{"compound": "gas-phase dissociation MgCp2(NH3)⁺ → MgCp(NH3)⁺ + Cp", "method": "ωB97M-V//ωB97X-D3(BJ)", "remark": "not checked against measurements", "ΔE_diss(0 K) [eV]": 0.93}
{"compound": "zircon-type hafnium silicate", "system": "defect pair of a substitutional F impurity at the O site and a Si-on-Hf antisite (F_O–Si_Hf), charge +2, spin 1/2, about C1 symmetry, nucleus: O with 1 Si at 1.64 Å and 2 Hf at 2.15 to 2.23 Å, 2.55 Å from the atom with the most spin", "method": "r2SCAN on HSE06 geometries", "remark": "the sign means little, as η is near 1", "e²qQ/h for ¹⁷O [MHz]": -1.86}
{"compound": "2H-aluminum nitride", "system": "substitutional Ca impurity at the Al site (Ca_Al), charge state 0, total spin 1/2, point group approx. Cs", "method": "r2SCAN on HSE06 geometries", "total aluminum spin population [electrons]": -0.01, "total calcium spin population [electrons]": 0.05, "total nitrogen spin population [electrons]": 0.96}
{"compound": "a (001) superlattice of perovskite SrTiO3 and SrZrO3", "system": "2 and 2 cation planes in turn, stress-free, space group Pmc21, pseudocubic axes a ≤ b", "method": "PBEsol on r2SCAN+rVV10 geometries", "remark": "not checked against measurements", "average strontium Born charge along a [e]": 2.53, "average Born effective charge of Sr along the b axis [e]": 2.53, "mean cc component of the Born effective charge tensor of Sr [e]": 2.53, "average titanium Born charge along a [e]": 5.73, "average Born effective charge of Ti along the b axis [e]": 5.73, "mean cc component of the Born effective charge tensor of Ti [e]": 6.03}
{"compound": "oxidation of the Si–Si bond in the silicon cluster model Si(SiH3)(OH)2-SiH3 by HO2⁻ in aqueous solution", "system": "1 further explicit water, etchant at 1 mol/L, an alternative to the lowest path found, multistep oxidation", "method": "r2SCAN-D4/SMD//B3LYP-D4", "remark": "this method missed its lab check; with so few waters the barrier may be far off", "Gibbs energy of activation at 25 °C taken as the largest increase from the reactants or any preceding minimum [kJ/mol]": 31.1}
{"compound": "SiO2 on Si0.75Ge0.25(001) strained to Si", "system": "Si dangling bond (backed by two Si and one Ge, a centre of the Pb family) with added Br near the interface, 0.9 Å into the Si0.75Ge0.25 from interface 1", "method": "HISS", "remark": "one site in one model; shallow levels aren't counted; a lower structure may be missing", "stable charge state for EF from EV to EC in Si0.75Ge0.25 [e]": 0.00}
{"compound": "amorphous InGaZnO4 (cooled at 3 K/ps)", "system": "O atom (bonded to 1 In, 2 Ga and 1 Zn; 3.27 Å from the defect) at an O vacancy holding one H (charge -1; as H on metal; the missing O was bonded to 1 In, 1 Ga and 2 Zn; nearest metals Zn at 1.3 Å, Ga at 1.9 Å, Zn at 1.9 Å, In at 2.6 Å and Ga at 3.2 Å)", "method": "LAK on r2SCAN geometries", "remark": "such values missed their lab check; a learned potential made the glass; it may ionize in a larger cell; metals trap two of the electrons, and in HSE06 such forms are almost never as stable as charge +1", "¹⁷O quadrupolar coupling constant C_Q [MHz]": -1.68}
{"compound": "monoclinic As2Se3", "space_group": "P21/c", "system": "Pd on As's site, on the 4e site with 3 Se neighbours at a mean 2.42 Å", "method": "r2SCAN+rVV10 with HSE06 band edges", "remark": "such peaks were too low in GaN", "vertical emission energy for radiative hole capture by the -1 state [eV]": 0.68}
{"compound": "one oxygen atom introduced into the amorphous Ta39Al14N47 structure", "system": "in one cell, at the most stable site, with nearby atoms Al 1.74, Ta 2.12, Ta 2.16 Å away, without zero-point energy", "method": "DFT-r2SCAN", "remark": "not checked against measurements; a most stable site has a host atom moved to another place, and a lower one may have been missed; a learned potential made the glass", "lowest site solution energy per atom referenced to gaseous O2 in its triplet state [eV]": -4.84}
{"compound": "the reaction SiH3N(C(CH3)(NCH(CH3)2))(CH(CH3)2)* → SiH2N(C(CH3)(NCH(CH3)2))(CH(CH3)2)* + H* on Cu(111)", "method": "RPBE//rev-vdW-DF2", "remark": "a lower, chelated state may have been missed; the reactant is unbound in this method, so this means little", "activation energy (Ea) relative to the adsorbed reactant state [eV]": 0.07}
{"compound": "clean Al(110) + 1.1 Br/nm²", "system": "recoil ejection of AlBr from the surface, single trajectory, recoil energy 2.765 eV, whole AlBr group kicked along the outward surface normal, 7 Al–Al bonds to the surface, group's Al atom 2.32 Å below the topmost atom, 0.90 nm² cell, 0 K", "method": "r2SCAN molecular dynamics", "sphere-integrated magnetic moment on the AlBr fragment after 23.44 fs [Bohr magnetons]": 0.00, "sphere-integrated magnetic moment on the AlBr fragment after 50.71 fs [Bohr magnetons]": 0.00, "sphere-integrated magnetic moment on the AlBr fragment after 81.88 fs [Bohr magnetons]": 0.00, "sphere-integrated magnetic moment on the AlBr fragment after 120.84 fs [Bohr magnetons]": 0.00, "sphere-integrated magnetic moment on the AlBr fragment after 171.48 fs [Bohr magnetons]": 0.00}
{"compound": "Ir (iridium)", "space_group": "Fm-3m, #225", "system": "Si on one Ir site paired with O displaced from the center of a second, vacant Ir site, separated by 2.97 Å, their lattice sites by 2.72 Å, 1 host atom adjacent to both, 3 Ir around O, 108-site supercell", "method": "DFT-r2SCAN", "closest O-Ir contact [Å]": 2.00, "off-centre shift of oxygen relative to its lattice site [Å]": 1.10}